Simulation summary

gas-phase dissociative ionization e⁻ + InMe2(NSi2H6) → InMe2⁺ + NSi2H6 + 2 e⁻ by PBE0-D3(BJ)//ωB97X-D3(BJ) (remark: not checked against measurements) => thermochemical threshold at 0 K 9.36 eV
I-loss channel forming VI2⁻ in DEA to gaseous VI3 by PBE0-D3(BJ)//ωB97X-D3(BJ) (remark: not checked against measurements) => thermochemical threshold at 0 K 0.01 eV
gas-phase DI channel e⁻ + SnOBr2 → 2e⁻ + SnBr2⁺ + O by CCSD(T)//ωB97X-D3(BJ) (remark: not checked against measurements) => thermochemical threshold at 0 K 12.03 eV
O-loss channel forming WBr4⁻ in DEA to gaseous WOBr4 by B2GP-PLYP-D3(BJ)//ωB97X-D3(BJ) (remark: not checked against measurements) => thermochemical threshold at 0 K 4.04 eV